Computed values

crystal	space group	theory	superconducting temperature by anisotropic Eliashberg theory [K]
ScRh3	Pm-3m	anisotropic Eliashberg theory in PBEsol	0.6
BaMgSiH	P4/nmm	anisotropic Eliashberg theory in PBEsol	1.3
SrCoB	P4/nmm	anisotropic Eliashberg theory in PBEsol	0.0
Y2NbRu3	P4/mmm	anisotropic Eliashberg theory in PBEsol	0.0